formula & symmetry & system & functional & result \\
\hline
ordered Cd$_{0.5}$Zn$_{0.5}$S$_{0.5}$Se$_{0.5}$ & P3m1 & Ga on the Zn site (Ga$_{Zn}$), substituted fraction x = 1/9 & DFT (PBE) & lattice parameter along the a axis 4.115 angstrom; unit-cell edge length c 6.826 angstrom; average nearest-neighbor distance at the 4-coordinate dopant site 2.562 angstrom; change in cell volume per atom 1.248 % \\
rock-salt CdTe & Fm$\bar{3}$m & - & DFT (PBE) & N(E) within ~0.2 eV of E$_F$ 0.441 states/eV per atom; mean magnitude of the group velocity on the Fermi surface 5.405 10⁵ m/s \\